Computed values

Within PBEsol ΔSCF on r²SCAN geometries, a W atom (bonded to 2 O at 2.13 to 2.17 Å, 1 Cl at 2.44 Å and 7 W at 2.62 to 3.27 Å; bonded to the added Cl; in the electrode's outer plane that the polarization points towards) at Cl on O's site (1.5 Å into the orthorhombic Hf0.5Zr0.5O2 from the electrode's outer plane that the polarization points towards) in a stack of orthorhombic Hf0.5Zr0.5O2 capacitor with W(001) electrodes and 6.0 excess oxygen atoms per nm² (remark: atoms' shifts narrowly missed their lab check; one small model of the interface; the stack has a lower, rebuilt form; includes a wider rearrangement of the stack) is found to have a core-level W 4f binding-energy shift (relative to the same atom without the defect) of -0.19 eV, an initial-state part of the W 4f shift (relative to the same atom without the defect) of -0.27 eV and a final-state (screening) part of the W 4f shift (relative to the same atom without the defect) of 0.08 eV.